{"compound": "tetragonal KGaF₄(100)", "space_group": "I4̄m2", "system": "7.4 Å film", "method": "DFT (LDA)", "remark": "doubtful: it includes the strain energy of another functional's geometry", "surface energy [J/m2]": 0.1}
{"compound": "fcc Cu(110)", "system": "5.1 Å film", "method": "DFT-PBEsol", "density of states within about 0.2 eV of the Fermi level [states/eV per atom]": 0.361}
{"compound": "zinc-blende CdS", "system": "neutral sulfur vacancy, 32-atom cell", "method": "PBE+D3(BJ)", "calculated widest gap near the Fermi level [eV]": 1.894, "calculated gap between filled and empty levels [eV]": 1.894, "experimental value": "undoped CdS (zincblende, F-43m): band gap 2.4 eV (300 K, direct)"}
{"compound": "rock-salt InTe", "system": "bromine-for-tellurium substitution, 1 in 16", "method": "RPBE", "remark": "doubtful: it includes the strain energy of another functional's geometry", "substitution energy [eV]": -0.6}
{"compound": "Sr2TiRuO6", "space_group": "I4/m", "method": "SCAN", "volume [Å³/atom]": 12}
{"compound": "α-Si₃N₄", "method": "DFT-PBE", "mean electron effective mass [m_e]": 0.70, "experimental value": "Si3N4 (amorphous): electron mass 0.5 m_e (film, approximate value)"}
{"compound": "rhombohedral CrBr₃", "space_group": "R3̄", "system": "2D slab, 2 layers", "method": "DFT-HSE06", "ionization energy [eV]": 7.4}
{"compound": "AuCuAl2", "space_group": "P21/m", "system": "(001) surface, 6.3 Å film", "method": "DFT-PBEsol", "remark": "doubtful", "density of states within about 0.2 eV of the Fermi level [states/eV per atom]": 0.383}
{"compound": "tetragonal ordered Sn₀.₅Si₀.₅O₂(100)", "space_group": "I4̄", "system": "7.9 Å film", "method": "PBE+D3(BJ)", "ionization energy [eV]": 8.5}
{"compound": "monoclinic MgSc₃In₃HfO₁₂", "space_group": "C2", "method": "DFT-PBE", "density [g/cm³]": 4.903, "mean distance to the nearest neighbour [Å]": 2.019, "lattice constant a [Å]": 11.51, "lattice constant b [Å]": 9.364, "lattice constant c [Å]": 5.872, "β of the conventional cell [°]": 110.7}
{"compound": "BaAu2PbO4", "space_group": "C2/m", "method": "MACE-MPA-0 (machine-learned potential)", "remark": "without LO-TO splitting", "highest zone-center phonon frequency [cm-1]": 478}
{"compound": "orthorhombic PtSi", "system": "aluminum-for-silicon substitution, 1 in 16", "method": "DFT-r2SCAN", "substitution energy [eV]": -1.1}
{"compound": "thortveitite-type Mg₂As₂O₇(110)", "system": "10.3 Å film", "method": "DFT-PBE", "remark": "doubtful: the cells may differ in a second way, such as a distortion that only some of them made, so their differences needn't come from the stated change", "surface energy [J/m2]": 0.4}
{"compound": "Al₂O₃", "system": "(0001)-oriented film, about 11 Å thick, with In for the outermost Al", "method": "HSE06@PBE", "calculated smallest direct gap [eV]": 3.686}
{"compound": "trigonal CoNiAs₂(112̄0)", "space_group": "P3̄m1", "system": "5.4 Å film", "method": "DFT-PBE", "density of states within about 0.2 eV of the Fermi level [states/eV per atom]": 0.787}
{"compound": "orthorhombic ordered TaW₀.₅Mo₀.₅Si₄", "space_group": "Cmm2", "method": "DFT-PBE", "volume [Å³/atom]": 14}